| compound | symmetry | method | result |
|---|---|---|---|
| CaY<sub>4</sub>Cu<sub>5</sub> | P4/mmm, No. 123 | r2SCAN | hyperbolic bandwidth 0.00 eV; average imaginary part of the interband relative permittivity (800–2500 nm) 31 |
| Ca<sub>5</sub>MnN<sub>5</sub> | Pbcm, No. 57 | r2SCAN | ΔH<sub>f</sub> -1.03 eV/atom |
| V<sub>2</sub>Au | C2/m, No. 12 | r2SCAN | g(E<sub>F</sub>) 0.83 per eV per atom |
| TiCuZnSn | Pmmm | r2SCAN | bare intraband plasma frequency ħω_p 4.43 eV; minimum principal-axis bare plasma energy ħω_p,min 4.05 eV; position of the lowest plasmon resonance 15.04 eV; solar absorptance at zero transmittance 50 %; light transmittance τ<sub>v</sub> of a 10 nm layer 25 %; hyperbolic bandwidth 0.00 eV |
| Sr5ZnIn2 | Pbam | r2SCAN | bulk modulus B<sub>0</sub> 23 GPa |
| CdSnSbAs | R3m | r2SCAN+rVV10 | reflectivity (450 nm) 41 %; reflectivity (550 nm) 36 %; reflectivity (633 nm) 37 %; reflectivity (650 nm) 38 % |
| KTlHgCl<sub>4</sub> | P2<sub>1</sub>/m, No. 11 | r2SCAN+rVV10 | ΔH<sub>f</sub> -1.34 eV/atom |
| LaPt<sub>2</sub>Zn | R-3m, No. 166 | r2SCAN | average partial charge on lanthanum by Bader partitioning 1.67 e; average partial charge on platinum by Bader partitioning -1.06 e; average partial charge on zinc by Bader partitioning 0.46 e |
| TiW<sub>4</sub> | C2/m, No. 12 | r2SCAN | ΔH<sub>f</sub> -0.06 eV/atom |
| VFeNiRu | Pmmm, No. 47 | r2SCAN | abs. cross section per particle volume (small sphere in water, 400–700 nm) 7.7 μm²/μm³; abs. cross section per particle volume (small sphere in water, 700–1350 nm) 3.0 μm²/μm³ |
| CuIn<sub>3</sub>Ga<sub>3</sub>Ge<sub>2</sub> | P-62m, No. 189 | r2SCAN | ρλ along the worst axis 10.8 ×10⁻¹⁶ Ω m² |
| LaCeF<sub>6</sub> | Amm2, No. 38 | r2SCAN+U | ΔH<sub>f</sub> -4.48 eV/atom |
| C<sub>12</sub>H<sub>25</sub>NO<sub>13</sub> | P1, No. 1 | r2SCAN | band gap E<sub>g</sub> neglecting spin-orbit coupling (r2SCAN) 5.02 eV |
| Y2NiPd3Ga4 | P-4m2 | r2SCAN | average volume per atom 17.8 Å³ per atom |
| ordered In<sub>0.125</sub>Ga<sub>0.875</sub>N | Cm, No. 8 | r2SCAN shifted to the HSE06 gap | calculated optical absorption onset relative to E<sub>g</sub> 0.03 eV; direct absorption onset at α = 10 μm⁻¹ 3.77 eV; direct absorption coefficient at 589 nm 0.00 per μm; η<sub>max</sub> of an ideal 0.5 μm thick solar cell (direct transitions only) 8.3 % |
| Ca3Ag8 | C2/m | r2SCAN | distance between nearest silver atoms 2.77 Å; NN Ca–Ag separation 3.00 Å |
| Ca<sub>3</sub>Au<sub>4</sub>Si<sub>2</sub> | C2/m, No. 12 | r2SCAN | NN Au–Si separation 2.42 Å; NN Ca–Si separation 3.11 Å; NN Ca–Au separation 3.12 Å |
| LuHS | P-6m2 | r2SCAN | Lu 5d PDOS per atom integrated over occupied states 2.1; Lu 4f PDOS per atom integrated over occupied states 14; centroid of the occupied Lu 4f PDOS (E<sub>VBM</sub> = 0) -4.31 eV; H 1s PDOS per atom integrated over occupied states 1.1; centroid of the occupied H 1s PDOS (E<sub>VBM</sub> = 0) -3.90 eV; S 3p PDOS per atom integrated over occupied states 4.6 |
| Na<sub>2</sub>Pd<sub>3</sub>O<sub>7</sub> | P-1, No. 2 | r2SCAN | average volume per atom 12.8 Å³ per atom |
| Mn<sub>5</sub>VCl<sub>12</sub> | C2/m, No. 12 | r2SCAN+U+rVV10 | conduction-band effective mass 1.70 m_e |
| Ni<sub>3</sub>BAs | C2/m, No. 12 | r2SCAN | real relative permittivity (n² − k²) at 633 nm -1.7; imaginary part of the dielectric function at 633 nm 22 |
| Mg3Pt12Sn | P4/mmm | r2SCAN | ΔH<sub>f</sub> -0.57 eV/atom |
| Ti<sub>8</sub>C<sub>2</sub>N<sub>3</sub> | C2/m, No. 12 | r2SCAN | average partial charge on titanium by Bader partitioning 1.26 e; average partial charge on carbon by Bader partitioning -2.18 e; average partial charge on nitrogen by Bader partitioning -1.92 e |
| Cs<sub>2</sub>SiSeS<sub>2</sub> | C2/m, No. 12 | r2SCAN+rVV10 | conduction-band effective mass 1.60 m_e |